Simulation summary

[r2SCAN] CsLiI2 [P4/nmm] (remark: without LO-TO splitting): highest optical phonon frequency at Γ = 321 cm⁻¹
[PET-OMAD-S (machine-learned potential)] Hg₂Zn₂S₃Te [P3m1] (remark: without LO-TO splitting): highest optical phonon frequency at Γ = 317 cm⁻¹
[PET-MAD-S 1.6 (machine-learned potential)] Sn2PbSSeTe [I4mm] (remark: without LO-TO splitting): highest optical phonon frequency at Γ = 173 cm⁻¹
[r2SCAN] CuBiZrS4 [Imma], at 0.5 GPa (remark: without LO-TO splitting): highest optical phonon frequency at Γ = 340 cm⁻¹
[optB88-vdW] Sr2Au3Pb [R-3m] (remark: without LO-TO splitting): highest optical phonon frequency at Γ = 138 cm⁻¹
[PET-OMAD-S (machine-learned potential)] MgMoIr2 [P4/mmm] (remark: without LO-TO splitting): highest optical phonon frequency at Γ = 317 cm⁻¹
[r2SCAN] MgZnHfTiN4 [P2/m], +2.4% biaxial strain in the (001) plane (remark: without LO-TO splitting): highest optical phonon frequency at Γ = 677 cm⁻¹
[HSE06] MgRuPdIn [F4̄3m] (remark: without LO-TO splitting): highest optical phonon frequency at Γ = 278 cm⁻¹
[r2SCAN] CrAg₈ [I4/mmm] (remark: without LO-TO splitting): highest optical phonon frequency at Γ = 176 cm⁻¹
[LDA] L12 HfIr₃ (remark: without LO-TO splitting): highest optical phonon frequency at Γ = 181 cm⁻¹
[r2SCAN] Zn₄SeTe₃ [R3̄m], using the Sn₄SeTe₃ cell parameters (remark: without LO-TO splitting): highest optical phonon frequency at Γ = 106 cm⁻¹
[r2SCAN] Ga₄NAs₂Sb [I4̄2m] (remark: without LO-TO splitting): highest optical phonon frequency at Γ = 523 cm⁻¹
[r2SCAN] Ta₂CrFe [Fm3̄m], (001)-plane biaxial strain: +3%, cell clamped out of plane (remark: without LO-TO splitting): highest optical phonon frequency at Γ = 291 cm⁻¹
[MACE-MPA-0 (machine-learned potential)] Li₂TlAsO₄ [I4̄2m] (remark: without LO-TO splitting): highest optical phonon frequency at Γ = 749 cm⁻¹
[HSE06] Ba₄AsSe₂Br [P2/m] (remark: without LO-TO splitting): highest optical phonon frequency at Γ = 141 cm⁻¹
[PET-OMat-S (machine-learned potential)] YScAl₂N₄ [P4/mmm] (remark: without LO-TO splitting): highest optical phonon frequency at Γ = 669 cm⁻¹
[PET-OMat-S (machine-learned potential)] Zr₂Ir [I4/mcm], sheared by +1.5% between the [100] and [001] axes (remark: without LO-TO splitting): highest optical phonon frequency at Γ = 193 cm⁻¹
[PBEsol] HfZrNi2 [Amm2] (remark: without LO-TO splitting): highest optical phonon frequency at Γ = 227 cm⁻¹
[r2SCAN] InAl₅P₆ [P3m1] (remark: without LO-TO splitting): highest optical phonon frequency at Γ = 479 cm⁻¹
[r2SCAN] HfCo₂Cu [P4/mmm], using the HfRh₂Cu cell parameters (remark: without LO-TO splitting): highest optical phonon frequency at Γ = 215 cm⁻¹
[r2SCAN] Al₂Se₃ [Cc], (001) plane strained biaxially by +1% (remark: without LO-TO splitting): highest optical phonon frequency at Γ = 422 cm⁻¹
[PBEsol] BeZn₂Te₃ [P3m1], under 2 GPa (remark: without LO-TO splitting): highest optical phonon frequency at Γ = 485 cm⁻¹
[PBEsol] GaAlN₂ [P3m1], under 3 GPa (remark: without LO-TO splitting): highest optical phonon frequency at Γ = 713 cm⁻¹
[PBEsol] BeMgSi2As4 [I-42m] (remark: without LO-TO splitting): highest optical phonon frequency at Γ = 511 cm⁻¹